Crystal, Symmetry, Case, Theory, Remark, Result
tetragonal WSi2, I4/mmm, "averaged over orientations, single crystal with fully diffuse surfaces", PBEsol + a Boltzmann size-effect model, not checked against measurements; its bulk resistivity comes from a calculation that missed its lab check, thin-film resistivity at 295 K (5 nm thick) 53.2 μΩ cm; thin-film resistivity at 295 K (10 nm thick) 34.0 μΩ cm; thin-film resistivity at 295 K (20 nm thick) 23.2 μΩ cm; thin-film resistivity at 295 K (50 nm thick) 16.0 μΩ cm
gas-phase dissociative ionization e⁻ + TiCl4(NMe3) → TiCl4⁺ + NMe3 + 2 e⁻, -, -, ωB97M-V//ωB97X-D3(BJ), not checked against measurements, thermochemical threshold energy at 0 K 12.04 eV